Calculated properties

Co$_{4}$Rh$_{4}$Si (No. 139), partner: Ru(0001), face: (3 0 1) by r2SCAN => work of adhesion W$_{ad}$ on Ru(0001) (r2SCAN) 4.35 J m-2
Ti3NbAl2C2 (P3m1) by r2SCAN => work of adhesion W$_{ad}$ on Ru(0001) (r2SCAN) 5.01 J m-2, wetting ratio W$_{ad}$/2γ with Ru(0001) (r²SCAN) 0.89